[r2SCAN+rVV10] Mg in place of Zr at the 180° domain wall on (010) in polar orthorhombic (Pca21) ZrO2, with the tetragonal pattern reversed and the polar layers in register, which is locally Pbca, charge -2, defect at (0, 0, 0) of the non-polar parent's cell, one defect per 54 Å² of wall: shortest magnesium bond at the most stable domain-wall position = 2.05 Å, Bader partial charge of the magnesium atom at its most favorable site at the domain wall = 1.78 e, shortest magnesium bond in the energetically preferred domain = 2.05 Å, net atomic charge of Mg from Bader analysis, preferred domain = 1.78 e
[r2SCAN+rVV10] Mg_Ti–V_O defect complex at the 180° (100) domain wall in tetragonal BaTiO3, with a and b clamped to SrTiO3, charge 0, defect at (0.5, 0.5, 0.5) and (0.5, 0.5, 0) of the non-polar parent's cell, one defect per 65 Å² of wall: shortest magnesium bond at the most stable domain-wall position = 1.98 Å, Bader partial charge of the magnesium atom at its most favorable site at the domain wall = 1.74 e, shortest magnesium bond in the energetically preferred domain = 1.98 Å, net atomic charge of Mg from Bader analysis, preferred domain = 1.74 e